* zinc-blende AlP (F-43m), neutral P vacancy, 54-atom cell: GGA-PBE (remark: doubtful: the moment doesn't fit the electron count, so bands are partly filled on this k-mesh) calculated largest Eg near the Fermi energy 1.128 eV, calculated E_LUMO − E_HOMO 0.000 eV [lab value: undoped AlP (zincblende, F-43m): band gap 2.41 eV (298 K, indirect)]
* rock-salt BaS, (110) surface plane, 4.4 Å thick film: PBE0@PBE electron affinity χ 1.00 eV [lab value: BaS (cubic, Fm-3m): electron affinity 0.84 eV (800 K)]
* WRuIr₂O₈ (P2/m, #10): GGA-PBE average volume per atom 11.1 Å³ per atom
* Li₂CdZnP₂ (R3m, #160), point defect Al_Zn, +2% (0001) biaxial strain ({111} of the parent cubic lattice), 1 out of 4 replaced: AM05 (remark: doubtful) substitutional energy 0.78 eV
* CuCrS2 (R3m), Sn substituting for Cr, 1 in 7: DFT-LDA total magnetic moment per cell 17 μ_B, largest local magnetic moment (spin contribution) 2.730 μ_B
* PbSiC₂ (P3m1, #156), point defect Vac_C⁰ (site 4 of 6), 36-atom cell, chemical potentials of the pure elements: GGA-PBEsol E_f 2.82 eV
* HfSi₃O₈ (Immm, #71): LAK (remark: doubtful: it includes the strain energy of another functional's geometry) ΔHf -2.94 eV atom⁻¹
* Ta3CrSe8, As substituting for Se (site 3 of 4) in a sheet, 1 in 24: GGA-PBEsol (remark: doubtful) total magnetic moment per cell 4.382 μ_B
* NaH (Fm3̄m, #225), (110) surface plane, 8.5 Å thick film: revPBE surface energy per unit area 0.39 J m⁻²
* Ca₂ZnP₂ (I4/mmm, #139), point defect Na_Ca, 1 of 10 replaced: GGA-PBEsol calculated largest Eg near the Fermi energy 0.314 eV, calculated E_LUMO − E_HOMO 0.000 eV
* Al2PAs (Pmn21), (100) surface, 9.9 Å film: rSCAN ionization energy 5.85 eV
* NbSiC₂ (R3m, #160), (112̄0) surface plane, 4.8 Å thick film: GGA-PBE surface energy per unit area 1.75 J m⁻²